Pb2CdBr6 [P-31m], uniaxial strain ∥ [11-20]: -1% by r2SCAN+rVV10 => volume 33.3 Å³/atom
HfRuGe [P-6m2], keeping the NbRuGe lattice by r²SCAN => bulk modulus 248 GPa
Ti3NbRu2 [P4/mmm] by GGA-PBEsol => volume 15.0 Å³/atom
tungsten ditelluride [P63mc] by SevenNet-l3i5 (machine-learned potential) (remark: doubtful: it includes the strain energy of another functional's geometry) => formation energy -0.03 eV/atom; vs lab value: WTe2 (Pmn21): formation enthalpy -38 kJ/mol (single crystal, 298.15 K, fluorine combustion calorimetry)
trimethylamine borane [R3m], under 3 GPa by rVV10 => mean electron effective mass 1.44 m_e
C10F8 [P21/c], uniaxial strain ∥ [010]: +1.6% by rVV10 => calculated band gap 2.94 eV
RbPbBi [P63mc], +2% isotropic strain within the (11-20) plane by GGA-PBEsol => volume 42.4 Å³/atom
Ti7Pb4 [R-3m] by EV93 => density of states within about 0.4 eV of the Fermi level 1.027 states/eV per atom
Ge4SSe3 [P4/mmm] by PET-OMAD-S (machine-learned potential) => bulk modulus 64 GPa
AgGa3AsPSe2 [P2], Pmm2 order by GGA-PBEsol => volume 22.8 Å³/atom
cubic perovskite TlNiF3, +1% isotropic strain within the (110) plane by HSE => density 7.527 g/cm³, mean distance to the nearest neighbour 2.230 Å, shortest distance from Ni to its first shell of neighbours 2.061 Å, longest distance from Ni to its first shell of neighbours 2.079 Å, strain normal to the (110) plane -0.837 %
CoNiB [Aem2], -0.75% isotropic strain within the (100) plane by PET-OMat-S (machine-learned potential) => energy relative to the unstrained cell 1.434 meV/atom, mean in-plane stress, positive in tension -3.531 GPa
TaNb4Mo5 [P4/mmm] by r2SCAN+rVV10 (remark: doubtful) => density of states within about 0.2 eV of the Fermi level 0.647 states/eV per atom
ZrCu2Pb [P63/mmc] by LAK => formation energy 0.02 eV/atom
VPt3 [Pmmn], on the lattice of NbPt3 by SCAN => density of states within about 0.2 eV of the Fermi level 0.892 states/eV per atom
Au2CdGeSe4 [Amm2] by MACE-MPA-0 (machine-learned potential) => volume 27.5 Å³/atom
Ni12SnSi3 [P4/mmm] by SevenNet-0 (machine-learned potential) => volume 11.3 Å³/atom
HfSnO4 [Pm] by HSE (remark: doubtful: the cells may differ in a second way, such as a distortion that only some of them made, so their differences needn't come from the stated change) => calculated smallest direct gap 3.901 eV, hole mass (harmonic mean over directions) 1.292 m_e
Sr2Cu2MgO2Se2 [I4/mmm], at 4 GPa by PET-OMat-S (machine-learned potential) => volume 16.2 Å³/atom
Na2InGaTe4 [I-42m] by GGA-PBEsol => volume 35.6 Å³/atom
LaAg3O4 [Pm-3n] by HSE (remark: without LO-TO splitting) => highest zone-center phonon frequency 447 cm-1
langasite-type Sr3Fe3Si2SbO14, parallel spin configuration by LDA+U => net magnetic moment 0.65 μB/atom
VCo4Ga3 [Cmcm] by r2SCAN+rVV10 => net magnetic moment 0.26 μB/atom
In2GaBN4 [R3m] by PET-OMAD-S (machine-learned potential) => formation energy -0.05 eV/atom